When monoclinic CoPtAl₂ (space group No. 4) is calculated with r2SCAN+rVV10, the volume is 13 Å³ per atom.
We ran r2SCAN+rVV10 on Pd on the Pt site (PdPt) (4-fold site) in orthorhombic Sr₂MnPt₃Si₄ (space group No. 21) (substituted fraction x = 1/9) and found that its density of states within about 0.4 eV of the Fermi level is 0.425 states/eV per atom, its spin polarisation near the Fermi level is 1.45 %, its net spin moment of the cell is 10.19 μB and its largest spin moment on one atom is 3.674 μB.